Calculations on an O atom (bonded to 1 In, 1 Ga and 1 Zn; 3.98 Å from the defect) at an O vacancy holding one H (charge -1; as H on metal; the missing O was bonded to 1 In, 1 Ga and 1 Zn; nearest metals Ga at 1.4 Å, In at 1.7 Å, Zn at 2.2 Å, Zn at 3.3 Å and In at 3.5 Å) in non-crystalline InGaZnO<sub>4</sub> with HSE06 on r2SCAN geometries (remark: such values missed their lab check; a learned potential made the glass; metals trap two of the electrons, and in HSE06 such forms are almost never as stable as charge +1) yield a quadrupole coupling C_Q of ¹⁷O of 5.95 MHz.